Calculated properties

[LDA] monoclinic Cd3 Hg1 Mg2 Te6 (Cm): effective mass of electrons = 0.06 m₀
[LDA] rhombohedral Ge1 Mg2 O6 Si1 (R3), +0.5% biaxial strain in the (0001) plane: lowest zone-center optical phonon frequency (negative if imaginary) = 249.7 cm⁻¹, ⟨ε∞⟩ = 3.369, zero-frequency electronic refractive index (directional average) = 1.835, optical birefringence (extraordinary minus ordinary) = -0.080